{"compound": "beta-Ga2O3", "space_group": "C2/m", "system": "Mg on Ga's site, charge +1, spin 1, on the Ga site with 6 O at a mean 2.00 Å, about C1 symmetry, nucleus: Ga with 4 O at 1.82 to 1.90 Å, 4.3 Å from the atom with the most spin, mean of 2 alike", "method": "PBEsol on HSE06 geometries", "remark": "the sign means little, as η is near 1", "quadrupole coupling eQVzz/h of ⁶⁹Ga [MHz]": 23.4}
{"compound": "GaInO4Zn", "space_group": "P2/m, monoclinic", "system": "silicon–lithium complex (Si_Ga–Li_Zn), Ga and Zn ordered in rows, charge +1, spin 1/2, about C1 symmetry, nucleus: Ga with 4 O at 1.84 to 1.87 Å, 2.66 Å from the atom with the most spin", "method": "PBEsol on HSE06 geometries", "quadrupole coupling eQVzz/h of ⁶⁹Ga [MHz]": 8.24, "net spin on the atom (in its Voronoi cell) [electrons]": -0.002}
{"compound": "wurtzite GaN", "space_group": "P63mc", "system": "P on N's site, charge +1, spin 1/2, about C1 symmetry, nucleus: Ga with 3 N at 1.90 to 1.92 Å and 1 P at 2.29 Å, 2.29 Å from the atom with the most spin", "method": "PBEsol on HSE06 geometries", "quadrupole coupling eQVzz/h of ⁶⁹Ga [MHz]": 28.7, "net spin on the atom (in its Voronoi cell) [electrons]": 0.033}